wurtzite AlN (space group P63mc), W on Al's site, charge 0, spin 3/2, about Cs symmetry, nucleus: Al with 4 N at 1.87 to 1.90 Å, 3.1 Å from the atom with the most spin, mean of 2 alike by hybrid DFT (HSE06) (remark: the ground state is unsure; the isotropic part lacks core polarization) → isotropic ²⁷Al hyperfine coupling a 8.27 MHz, axial ²⁷Al hyperfine coupling b (A∥ = a + 2b) 0.74 MHz
α-Al2O3 (space group R-3c), Os on Al's site, charge -2, spin 1/2, about C1 symmetry, nucleus: Al with 6 O at 1.74 to 2.05 Å, 3.53 Å from the atom with the most spin by PBEsol on HSE06 geometries (remark: this charge is never the stable one; the isotropic part lacks core polarization) → isotropic ²⁷Al hyperfine coupling a 19.6 MHz, axial ²⁷Al hyperfine coupling b (A∥ = a + 2b) 0.78 MHz